Simulation summary

1. bare rutile SnO2(110), recoil ejection of O from the surface, kick along the outward normal to the O atom, which has 2 O-Sn bonds to the surface and is outermost, 1.29 nm² cell at 0 K: r2SCAN+rVV10 on r2SCAN geometries (remark: not checked against measurements; not converged with the k-mesh) frozen-geometry removal energy E$_{rem}$ of neutral O 5.60 eV
2. V_O defect in the interface region of a-Al$_2$O$_3$ on a-In$_3$GaZn$_2$O$_8$, 3.9 Å into the amorphous In3GaZn2O8 from interface 1, at a site bonded to 1 Ga + 2 In + 1 Zn: DFT-HSE06 (remark: one site in one model) total spin magnetic moment (q = 0) 0.00 μB, closest In–In distance across the vacancy at charge 0 2.80 angstrom
3. bare TiN(100) slab, reaction [C2H6N]* + Mo(C6H6)2 → [C2H6N]Mo(C6H6)* + C6H6 at a full inhibitor layer of bis(dimethylamino)dimethylsilane (bound by SiMe2(NMe2)2 → SiC4H12N* + C2H6N*; 1.1 per nm²), less one molecule per cell,, 1.78 nm² cell, gas at 10 Pa: transition-state theory on r2SCAN+rVV10 (remark: not checked against measurements; from a constrained structure, not a true saddle; its electronic state is in doubt; with estimated vibrations) log10 of the pre-exponential factor for the reaction from the adsorbed state in s⁻¹ at 250 °C 12.7, log10(k/s⁻¹) from the adsorbed state at 250 °C -9.9
4. gas-phase reaction Al(CH3CH(CH2)CH3)2(iPr-amd) → AlH(CH3CH(CH2)CH3)(iPr-amd) + CH3C(CH2)CH3, iPr-amd: N,N'-diisopropylacetamidinate: PBE0-D3(BJ) (remark: the same calculation in ωB97M-V missed its lab check) reaction enthalpy at 298 K 114.6 kJ/mol, ΔS$_{rxn}$ (298 K, 1 bar) 187 J/(mol K)
5. amorphous InGaZnO_x (In/Ga/Zn molar ratio 4/2/3), O atom (bonded to 2 In and 1 Zn; 2.88 Å from the defect) at interstitial H (charge -1; as a hydroxyl; nearest metals Zn at 2.6 Å, In at 2.6 Å, In at 2.7 Å, Ga at 2.8 Å and Ga at 3.1 Å): DFT-r2SCAN (remark: such values missed their lab check; a learned potential made the glass; it may ionize in a larger cell; metals trap two of the electrons, and in HSE06 such forms are almost never as stable as charge +1) ¹⁷O quadrupole coupling constant (C_Q) 5.44 MHz, η$_Q$ 0.53
6. an isolated pair of neutral Cl and Fe atoms, lowest electronic state found, relative to the separate atoms: scalar-relativistic ωB97M-V (remark: not checked against measurements) interatomic potential energy U(r) at r = 1.1 Å 39.14 eV, interatomic potential energy U(r) at r = 1.2 Å 24.29 eV, interatomic potential energy U(r) at r = 1.3 Å 14.48 eV, interatomic potential energy U(r) at r = 1.4 Å 7.876 eV, interatomic potential energy U(r) at r = 1.5 Å 3.448 eV, interatomic potential energy U(r) at r = 1.6 Å 0.531 eV
7. α-Al2O3 (R-3c), Si on Al's site next to a vacancy of O, charge +1, atom: O with 1 Si at 1.80 Å and 3 Al at 1.89 to 2.06 Å, 1.8 Å from the defect: HSE06 ΔSCF on r2SCAN geometries (remark: such values missed their lab check) ΔE$_B$(O 1s) relative to the perfect crystal 0.55 eV
8. t-HfO$_2$ (001) slab in vacuum (P42/nmc, 6 cation layers), indexed on a 3.6 × 3.6 × 5.2 Å cell, 1×2 cell, bare: HSE06 on r2SCAN+rVV10 geometries (remark: not checked against measurements; it may have no barrier to the lower form; only metastable; the k-mesh can miss a band edge) ionization energy averaged over both surfaces 8.42 eV, average electron affinity (EA) of the top and bottom surfaces 3.06 eV, calculated band gap (counting any surface states) 5.36 eV
9. a-HfO$_2$/a-In$_2$O$_3$ stack, Hf atom (bonded to 6 O at 2.02 to 2.43 Å and 1 F at 2.09 Å; bonded to the added F; 0.7 Å into the amorphous HfO2 from the interface) at an O vacancy with added 2 F (charge 0; 0.8 Å into the amorphous In2O3 from the interface) in a stack: r2SCAN ΔSCF on HSE06 geometries (remark: atoms' shifts narrowly missed their lab check; one small model of the interface; the frozen core made Hf's shifts 21% too large in test molecules) Hf 4f chemical shift from the average binding energy in the bulk-like region of the amorphous HfO$_2$ in the absence of the defect 0.17 eV
10. bare W(110) slab, bis(ethylbenzene)molybdenum adsorbed on a full inhibitor layer of aniline (bound by aniline → C6H6N* + ½ H2; 2.0 per nm²), less one molecule per cell,, 1.48 nm² cell: r2SCAN+rVV10 nearest-neighbor distance from the molecule's C to surface W 2.24 angstrom, nearest-neighbor distance from the molecule's Mo to surface W 2.44 angstrom, precursor Mo height above the top non-hydrogen atom of the undisturbed layer -0.4 angstrom, net Bader charge on the adsorbed molecule -1.20 e
11. hydroxylated monoclinic ZrO2(-111), with 4.5 bridging OH per nm², reaction O-Zr(NMe2)3* → O-Zr(NMe2)(NMeCH2)* + HNMe2 (hydrogen transfer between ligands; following O-H* + Zr(NMe2)4 → O-Zr(NMe2)3* + HNMe2; the grafted Zr is bonded to two O of the surface), 1.33 nm² cell: r2SCAN+rVV10 (remark: not checked against measurements) activation barrier 1.59 eV, reverse barrier height with respect to the products in their adsorbed state 0.61 eV, overall barrier height, largest energy difference between any state and a later, higher one, counting desorption 2.22 eV
12. HfI$_4$ + CH$_3$OH → Hf(CH$_3$O)I$_3$ + HI protolysis transition state in the gas phase, singlet path: ωB97X-D3(BJ) length of the developing hydrogen–iodine bond 1.72 angstrom, Mayer bond order of the incipient H···I bond 0.76
13. isolated F⁰–Rh⁰ atom pair, lowest electronic state found, relative to the separate atoms: scalar-relativistic Hartree-Fock (remark: not checked against measurements) interatomic potential energy U(r) at r = 0.5 Å 806.0 eV, interatomic potential energy U(r) at r = 0.6 Å 432.2 eV, interatomic potential energy U(r) at r = 0.7 Å 240.3 eV, interatomic potential energy U(r) at r = 0.8 Å 141.2 eV, interatomic potential energy U(r) at r = 0.9 Å 86.33 eV, interatomic potential energy U(r) at r = 1 Å 52.99 eV
14. α-aluminium trifluoride, arsenic replacing fluorine: r2SCAN with HSE06 band edges (remark: an unsure finite-size correction; the host's gap may be too narrow) E(4+/3+) - E$_{VBM}$ 3.13 eV, E$_{CBM}$ - E(4+/3+) 7.38 eV, E(3+/2+) - E$_{VBM}$ 3.48 eV, E$_{CBM}$ - E(3+/2+) 7.03 eV, E(2+/1+) - E$_{VBM}$ 4.43 eV, E$_{CBM}$ - E(2+/1+) 6.08 eV
15. hydroxylated wurtzite ZnO(0001) (5.6 bridging OH/nm²), reaction Hf(NMe2)4 → Hf(NMe2)3* + NMe2* (with further changes of bonds; Hf(NMe2)4 = tetrakis(dimethylamido)hafnium), 1.08 nm² cell, gas at 10 Pa: transition-state theory on r2SCAN+rVV10 (remark: this method missed its lab check on sticking probabilities; crowded by its periodic images; includes a rearrangement of the surface; other bonds change too; the polar slab has an unscreened field; the saddle may be that of another motion; with estimated vibrations) log10(r$_{net}$ / s⁻¹) per site at 150 °C, competing reactions neglected 4.1, log10(r$_{net}$ / s⁻¹) per site at 250 °C, competing reactions neglected 4.1, log10(r$_{net}$ / s⁻¹) per site at 350 °C, competing reactions neglected 4.0, log10(r$_{net}$ / s⁻¹) per site at 450 °C, competing reactions neglected 3.8
16. Cr-substituted wurtzite AlN (41.7% cation-site substitution), stress-free, one quasi-random Al28Cr20N48 cell: DFT (LDA) (remark: the same calculation in HSE06 missed its lab check; an electronic state is unsure) calculated band gap (counting any defect levels) 0.00 eV
17. isolated Cl⁰–Y⁰ atom pair, lowest electronic state found, positive if the Y end is positive: scalar-relativistic r2SCAN electric dipole moment μ(r = 1.1 Å) 0.88 D, electric dipole moment μ(r = 1.2 Å) -1.53 D, electric dipole moment μ(r = 1.3 Å) -0.25 D, electric dipole moment μ(r = 1.4 Å) -0.23 D, electric dipole moment μ(r = 1.5 Å) 0.33 D, electric dipole moment μ(r = 1.6 Å) 0.58 D
18. an isolated pair of neutral Na and Bi atoms, lowest electronic state found, spin-unrestricted: scalar-relativistic r2SCAN N↑ − N↓ at 1.4 Å separation 0.00, N↑ − N↓ at 1.5 Å separation 0.00, N↑ − N↓ at 1.6 Å separation 2, N↑ − N↓ at 1.8 Å separation 2, N↑ − N↓ at 2 Å separation 2, N↑ − N↓ at 2.2 Å separation 2
19. clean (100) surface of MgO, C atom (in C3H9Si; bonded to 3 H and Si; one of 3 alike) of the adsorbed product of the step SiMe3(NMe2) → SiMe3* + NMe2*, coverage 0.71 per nm²: r2SCAN ΔSCF on r2SCAN+rVV10 geometries (remark: its lab check passed, but had no case like this; the product may have lower forms) C 1s core ionization energy (relative to the vacuum level of the surface with no adsorbate, calibrated using one experimental peak) 288.45 eV
20. BN (F-43m), interstitial Ta: DFT-r2SCAN d$_{min}$(Ta–N), q = +3 1.84 angstrom, d$_{min}$(Ta–N), q = +2 1.83 angstrom, d$_{min}$(Ta–N), q = +1 1.85 angstrom, d$_{min}$(Ta–B), q = -1 1.90 angstrom
21. an isolated pair of neutral S and Zn atoms, lowest electronic state found, positive if the Zn end is positive: scalar-relativistic r2SCAN electric dipole moment μ(r = 0.2 Å) 0.43 D, electric dipole moment μ(r = 0.25 Å) 0.08 D, electric dipole moment μ(r = 0.3 Å) -3.69 D, electric dipole moment μ(r = 0.35 Å) -3.99 D, electric dipole moment μ(r = 0.4 Å) -3.96 D, electric dipole moment μ(r = 0.45 Å) -2.21 D
22. surface-bound NO on silicon-terminated tetragonal MoSi$_2$(112): detailed balance with unit sticking on optB88-vdW//rev-vdW-DF2 (remark: the same calculation in rev-vdW-DF2 missed its lab check on binding energies; the surface itself rearranges) log10 k$_{des}$(200 °C) in s⁻¹ -9.7, log10 k$_{des}$(300 °C) in s⁻¹ -5.0, log10 k$_{des}$(400 °C) in s⁻¹ -1.8
23. silicon-doped HfO$_2$, antipolar orthorhombic phase (Pbca), dopant concentration 6.25% of cation sites, clamped to the polar phase's (111) plane at -2% biaxial strain, in its own lowest orientation, one quasi-random Hf30Si2O64 cell: r2SCAN+rVV10 (remark: not checked against measurements) shortest edge length of the pseudo-cubic unit cell 4.951 angstrom, intermediate pseudocubic lattice constant 4.999 angstrom, max(a$_{pc}$, b$_{pc}$, c$_{pc}$) 5.162 angstrom
24. Ir on Pd's site in free-standing monolayer PdSe2 (pentagonal): DFT-HSE06 (remark: such sites, shapes and spins missed their lab check) shortest Ir–Se bond length, charge state +1 2.35 angstrom, atomic charge of Ir by Bader partitioning, total charge +1 0.21 e, N_↑ − N_↓ (q = 0) 1 μB, shortest Ir–Se bond length, charge state 0 2.38 angstrom, atomic charge of Ir by Bader partitioning, total charge 0 0.18 e, N_↑ − N_↓ (q = -1) 0.0 μB